Simulation summary

V_Ga + 2 H near the Al$_{2}$O$_{3}$/GaN(0001) interface (in the GaN, 3.4 Å away from interface 1 with Al$_{2}$O$_{3}$, gallium face (0001)) was studied in HISS (remark: one site in one model; the defect moves or rebonds away from this site; includes a wider rearrangement of the stack; not checked against measurements), where its passivation energy gain relative to 2 free H atoms (positive = bound), for charge +4 both with and without the added atoms equals 8.14 eV, its passivation energy gain relative to 2 free H atoms (positive = bound), for charge +3 both with and without the added atoms equals 8.30 eV, its passivation energy gain relative to 2 free H atoms (positive = bound), for charge +2 both with and without the added atoms equals 8.51 eV, its passivation energy gain relative to 2 free H atoms (positive = bound), for charge +1 both with and without the added atoms equals 9.82 eV and its energy gained on binding 2 isolated hydrogen atoms, Fermi level at mid-gap of GaN equals 9.57 eV.

Within DFT (r2SCAN), an O vacancy with added 2 H near the interface of orthorhombic Hf0.5Zr0.5O2(100) on amorphous SiO2 (0.3 Å into the orthorhombic Hf0.5Zr0.5O2 from interface 1) (remark: one site in one model; its depth differs with its charge; not checked against measurements) is found to have a passivation energy gain relative to 2 free H atoms (positive = bound), for charge +2 both with and without the added atoms of 5.06 eV and a binding energy (positive if bound) relative to 2 free H atoms (Fermi level at mid-gap of orthorhombic Hf0.5Zr0.5O2) of 5.06 eV.

Within DFT (r2SCAN), an As vacancy decorated with 2 H near the interface of Al$_{2}$O$_{3}$ on an Ga-terminated GaAs(001) substrate (1.7 Å deep in GaAs, from interface 1 at its cation-terminated top (001) face bordering Al$_{2}$O$_{3}$) (remark: one site in one model; the defect moves or rebonds away from this site; not checked against measurements) is found to have a passivation energy gain relative to 2 free H atoms (positive = bound), for charge -2 both with and without the added atoms of 5.52 eV and a passivation energy gain relative to 2 free H atoms (positive = bound), for charge -3 both with and without the added atoms of 4.84 eV.

the V_O + 2H defect close to the orthorhombic Hf$_{0.5}$Zr$_{0.5}$O$_{2}$(100)/amorphous Al$_{2}$O$_{3}$ interface (0.7 Å deep in a-Al$_{2}$O$_{3}$, measured from interface 1) was studied in hybrid DFT (HSE06) (remark: one site in one model; a lower structure may be missing; not checked against measurements), where its passivation energy gain relative to 2 free H atoms (positive = bound), for charge +2 both with and without the added atoms equals 4.57 eV and its binding energy (positive if bound) relative to 2 free H atoms (Fermi level at mid-gap of orthorhombic Hf0.5Zr0.5O2) equals 4.57 eV.

Within hybrid DFT (HSE06), O vacancy with 2 added H atoms near the amorphous HfO$_{2}$/amorphous SiO$_{2}$ interface (5.5 Å deep in a-HfO$_{2}$, measured from interface 1) (remark: one site in one model; not checked against measurements) is found to have a passivation energy gain relative to 2 free H atoms (positive = bound), for charge +1 both with and without the added atoms of 4.46 eV, a passivation energy gain relative to 2 free H atoms (positive = bound), for charge 0 both with and without the added atoms of 6.34 eV and a −ΔE for the capture of 2 free H atoms, E$_{F}$ at the CBM of a-HfO$_{2}$ of 6.34 eV.

In vacancy with 2 added H atoms near the amorphous HfO$_{2}$/amorphous In$_{2}$O$_{3}$ interface (3.0 Å deep in a-In$_{2}$O$_{3}$, measured from interface 1) was studied in DFT (r2SCAN) (remark: one site in one model; includes a wider rearrangement of the stack; a broken-symmetry spin state; not checked against measurements), where its passivation energy gain relative to 2 free H atoms (positive = bound), for charge +2 both with and without the added atoms equals 8.50 eV.

Within HISS, an O vacancy with added 2 H near the interface of La-doped HfO2/SiO2 on Si(001) (first SiO$_{2}$/HfO$_{2}$ interface (no. 2), 0.2 Å into the amorphous HfO$_{2}$) (remark: one site in one model; includes a wider rearrangement of the stack; a lower structure may be missing; not checked against measurements) is found to have a passivation energy gain relative to 2 free H atoms (positive = bound), for charge +2 both with and without the added atoms of 4.15 eV, an energy released on binding 2 free H atoms, E$_{F}$ at mid-gap of Si of 4.15 eV and an E$_{b}$ relative to 2 isolated H atoms (E$_{b}$ > 0 if bound), E$_{F}$ at the conduction band minimum of Si of 4.56 eV.

O vacancy with 2 added H atoms near the amorphous La$_{2}$O$_{3}$/amorphous SiO$_{2}$ interface (6.0 Å deep in a-SiO$_{2}$, measured from interface 1) was studied in hybrid DFT (HSE06) (remark: one site in one model; the passivant doesn't stay bonded at the defect; not checked against measurements), where its passivation energy gain relative to 2 free H atoms (positive = bound), for charge +2 both with and without the added atoms equals 6.52 eV.

V_Si with 2 H atoms added, near the interface of HfO$_{2}$ on Si(001) (top interface HfO$_{2}$/Si(001), no. 1, 3.1 Å on the Si side) was studied in hybrid DFT (HSE06) (remark: one site in one model; not checked against measurements), where its passivation energy gain relative to 2 free H atoms (positive = bound), for charge -1 both with and without the added atoms equals 5.93 eV, its passivation energy gain relative to 2 free H atoms (positive = bound), for charge -2 both with and without the added atoms equals 5.37 eV and its E$_{b}$ relative to 2 isolated H atoms (E$_{b}$ > 0 if bound), E$_{F}$ at the conduction band minimum of Si equals 5.74 eV.

a Si vacancy with added 2 H near the interface of Si3N4 on Si(001) (1.2 Å into the Si from interface 1) was studied in hybrid DFT (HSE06) (remark: one site in one model; includes a wider rearrangement of the stack; the carrier is trapped on other atoms nearby; not checked against measurements), where its passivation energy gain relative to 2 free H atoms (positive = bound), for charge -1 both with and without the added atoms equals 4.99 eV, its passivation energy gain relative to 2 free H atoms (positive = bound), for charge -2 both with and without the added atoms equals 4.49 eV, its energy released on binding 2 free H atoms, E$_{F}$ at mid-gap of Si equals 6.49 eV and its E$_{b}$ relative to 2 isolated H atoms (E$_{b}$ > 0 if bound), E$_{F}$ at the conduction band minimum of Si equals 5.82 eV.

an O vacancy with added 2 H near the interface of Hf0.5Zr0.5O2/SiO2 on Si(001) (first SiO$_{2}$/Hf$_{0.5}$Zr$_{0.5}$O$_{2}$ interface (no. 2), 0.1 Å into the amorphous Hf$_{0.5}$Zr$_{0.5}$O$_{2}$) was studied in hybrid DFT (HSE06) (remark: one site in one model; includes a wider rearrangement of the stack; not checked against measurements), where its passivation energy gain relative to 2 free H atoms (positive = bound), for charge 0 both with and without the added atoms equals 5.61 eV and its E$_{b}$ relative to 2 isolated H atoms (E$_{b}$ > 0 if bound), E$_{F}$ at the conduction band minimum of Si equals 5.61 eV.

an O vacancy with added 2 H near the interface of HfO2/SiO2 on Si0.75Ge0.25(001) strained to Si (2.8 Å into the amorphous SiO2 from interface 1, the upper (001) face of Si0.75Ge0.25 against SiO2) was studied in hybrid DFT (HSE06) (remark: one site in one model; not checked against measurements), where its passivation energy gain relative to 2 free H atoms (positive = bound), for charge 0 both with and without the added atoms equals 6.88 eV, its E$_{b}$(2 H), free-atom reference, positive if bound, E$_{F}$ at E$_{V}$(Si$_{0.75}$Ge$_{0.25}$) equals 6.88 eV, its energy gained on binding 2 isolated hydrogen atoms, Fermi level at mid-gap of Si$_{0.75}$Ge$_{0.25}$ equals 6.88 eV and its binding energy relative to 2 free H atoms (positive if bound), Fermi level at the CBM of Si$_{0.75}$Ge$_{0.25}$ equals 6.88 eV.

Within hybrid DFT (HSE06), V_Ga + 2 H near the Al$_{2}$SiO$_{5}$/GaN(0001) interface (in the GaN, 3.5 Å away from interface 1 with Al$_{2}$SiO$_{5}$, gallium face (0001)) (remark: one site in one model; not checked against measurements) is found to have a passivation energy gain relative to 2 free H atoms (positive = bound), for charge 0 both with and without the added atoms of 9.67 eV, a passivation energy gain relative to 2 free H atoms (positive = bound), for charge -1 both with and without the added atoms of 9.90 eV and a binding energy relative to 2 free H atoms (positive if bound), Fermi level at the CBM of GaN of 7.76 eV.

Within HISS, V_Si with 2 H atoms added, near the interface of Si$_{2}$N$_{2}$O on Si(001) (depth in Si = 3.5 Å, relative to interface 1) (remark: one site in one model; a broken-symmetry spin state; includes a wider rearrangement of the stack; not checked against measurements) is found to have a passivation energy gain relative to 2 free H atoms (positive = bound), for charge 0 both with and without the added atoms of 7.14 eV.

a (V_O + 2H) defect near the interface of amorphous Al$_{2}$O$_{3}$ with a MoS$_{2}$ monolayer (1.5 Å deep in a-Al$_{2}$O$_{3}$, measured from interface 1) was studied in HSE06+D3(BJ) (remark: one site in one model; the defect moves or rebonds away from this site; not checked against measurements), where its passivation energy gain relative to 2 free H atoms (positive = bound), for charge 0 both with and without the added atoms equals 5.96 eV.

Within HISS, a regular As-As bond with added 2 H near the interface of Al2O3 on As-terminated In0.5Ga0.5As(001) (1.2 Å into the In0.5Ga0.5As from interface 2, the lower As-terminated (001) face of In0.5Ga0.5As against Al2O3) (remark: one site in one model; a lower state of another sort isn't counted; not checked against measurements) is found to have a passivation energy gain relative to 2 free H atoms (positive = bound), for charge 0 both with and without the added atoms of 5.17 eV, an E$_{b}$(2 H), free-atom reference, positive if bound, E$_{F}$ at E$_{V}$(In$_{0.5}$Ga$_{0.5}$As) of 5.17 eV, an energy gained on binding 2 isolated hydrogen atoms, Fermi level at mid-gap of In$_{0.5}$Ga$_{0.5}$As of 5.17 eV and a binding energy relative to 2 free H atoms (positive if bound), Fermi level at the CBM of In$_{0.5}$Ga$_{0.5}$As of 5.17 eV.